{"formula": "zirconium copper telluride (Zr6CuTe2)", "sg": "#189", "xc": "r²SCAN", "intrinsic resistivity at 300 K [μΩ·cm]": 59}
{"formula": "niobium sulfide (Nb3S4)", "sg": "#176", "case": "sulfur 2p core state, reference: 2H-TaS2, in space group 194", "xc": "r²SCAN", "BE relative to EF [eV]": 161.86, "core-level binding energy shift [eV]": 1.05, "core-level shift in the initial-state approximation [eV]": 0.99, "core-hole screening contribution to the binding energy shift [eV]": 0.06}
{"formula": "Mg2ZnSe2S", "sg": "Cmc21", "case": "electrons", "xc": "HSE06+SOC", "S at carrier concentration 1e+18 cm⁻³ and T = 300 K [μV/K]": -292, "S at carrier concentration 1e+19 cm⁻³ and T = 300 K [μV/K]": -119, "S at carrier concentration 1e+20 cm⁻³ and T = 300 K [μV/K]": -31}
{"formula": "samarium gallium oxide (Sm3GaO6)", "sg": "#36", "xc": "r²SCAN", "remark": "signs depend on the cell's orientation", "frequency-doubling coefficient d33 [pm/V]": -2.20, "frequency-doubling coefficient d31 [pm/V]": 1.39, "frequency-doubling coefficient d32 [pm/V]": 1.07}
{"formula": "palladium gold fluoride (PdAuF5)", "sg": "#2", "case": "temp. 300 K", "xc": "r²SCAN", "median phonon group velocity (heat-carrying modes, minimum-κ direction) [km s⁻¹]": 1.2, "κ-weighted median phonon lifetime for transport along the least conductive direction [ps]": 4.1}
{"formula": "Y6MnSi2S14", "sg": "#143", "xc": "r²SCAN", "formation enthalpy [eV per atom]": -1.9}
{"formula": "thallium samarium selenide (TlSmSe2)", "sg": "#166", "xc": "r²SCAN+rVV10 and r²SCAN", "electron Fröhlich parameter αe": 2.22, "polaronic binding energy of a conduction electron [meV]": 45, "polaronic electron mass [m₀]": 1.3, "Fröhlich α (holes)": 1.19, "polaron binding energy Ep (holes) [meV]": 24, "m* (hole polaron) [m₀]": 0.33}
{"formula": "PbSb2O6-type MnSb2O6", "xc": "r²SCAN+U", "heat capacity per unit mass at constant volume and 298 K [J/(g K)]": 0.418}